Calculated properties

formula, space group, system, method, result
Pb₄HgO₅, "I4/m, no. 87", -, MS-PBEl, median energy of the optical transitions 3.550 eV
Mg₂AgO₆I, "R3, no. 146", -, EV93, median energy of the optical transitions 9.521 eV
InPbGaF₆, "P312, no. 149", -, SCAN+rVV10, median energy of the optical transitions 7.318 eV
corundum-type Ga₂O₃, -, +4.5% shear deformation between [112̄0] and [11̄00], DFT-PBEsol, median energy of the optical transitions 9.371 eV; energy relative to the unstrained cell 6.373 meV/atom; shear stress 4.633 GPa
SrPbZn₂Cl₈, "I4̄, no. 82", -, HSE06+BSE, median energy of the optical transitions 7.704 eV
KCN, "Cc, no. 9", at 1.5 GPa, mTASK, median energy of the optical transitions 14.46 eV
Ba₂LaAcO₄Br₂, "Amm2, no. 38", in the Ba₂LaAcO₄I₂ lattice, DFT-r2SCAN, median energy of the optical transitions 8.379 eV
BaCaAl₂O₅, "Cm, no. 8", in the SrCaAl₂O₅ lattice, DFT-r2SCAN, median energy of the optical transitions 10.76 eV
ordered Cd₀.₅Mg₀.₅Se, "Pmmn, no. 59", in the PbMgSe₂ lattice, rev-vdW-DF2, median energy of the optical transitions 2.837 eV
Xe, "Im3̄m, no. 229", -, HSE06+D3, median energy of the optical transitions 11.40 eV
CdO, Fm-3m, -, TASK, median energy of the optical transitions 7.642 eV
ε-FeSi, "P2₁3, no. 198", -, mBJ, median energy of the optical transitions 2.120 eV